Calculated properties

scheelite VLuO4 was studied in r²SCAN, where its phononic thermal conductivity κph parallel to the crystallographic a axis at room temperature from the BTE at the r2SCAN level equals 6.73 W/m·K, its κph(300 K) parallel to b from the Peierls–Boltzmann equation at the r²SCAN level equals 6.73 W/m·K, its c-axis κ_lat at room temperature from first-principles Boltzmann transport (r²SCAN) equals 5.42 W/m·K, its κ-weighted median phonon MFP (r2SCAN, BTE, 300 K) equals 34.2 nm, its average lattice thermal conductivity κL at room temperature without isotope scattering (Boltzmann transport equation, r2SCAN) equals 6.30 W/m·K and its four-phonon contribution to the total scattering rate of heat-carrying phonons at room temperature (BTE, r2SCAN) equals 2.9 %. Experiment gives VLuO4 (I41/amd) a thermal conductivity of 8 W/(m K) (single crystal, along c, undoped, approximate literature average). Experiment gives VLuO4 (zircon type, I41/amd) a thermal conductivity of 9.77 W/(m K) (along c).
Within r²SCAN, Bi2PdRh2Mg (Cmmm, #65) is found to have an E_form of -0.19 eV/atom.
Within r2SCAN+U, FeSbO4 (P2_1/c, #14) is found to have a shear modulus G of 105 GPa and an E of 268 GPa.
Within GW (G₀W₀@r2SCAN), InLiTe2 (Pna2_1, #33) is found to have a calculated energy gap of 2.78 eV. In experiments on InLiTe2 (chalcopyrite, I-42d), the band gap is 1.46 eV.
AgCu3P8 (P1, #1) (temperature: 600, bands: hse06, carriers: holes, doping: 19) was studied in r2SCAN's bands fitted to HSE06's (with spin-orbit coupling), where its HSE06+SOC band gap of the bands used equals 1.40 eV.
Within r2SCAN+U, Mn3Ag4O8 (R32, #155) is found to have a crystallographic density Dx of 6.81 g/cc and an E_hull (compound itself excluded from the hull) of -31 meV per atom.
Within phonons alone in r2SCAN, at 300 K, ScTiN2 (R-3m) (spin-orbit: if heavy) is found to have an intrinsic (phonon-limited) resistivity ρ at room temperature of 15.00 micro-ohm cm and an electron λ_mfp (300 K, r2SCAN, any SOC correction applied) of 6.9 nm.
Within r²SCAN, scheelite LuLiF4 is found to have a cell volume per atom of 11.4 Å3/atom.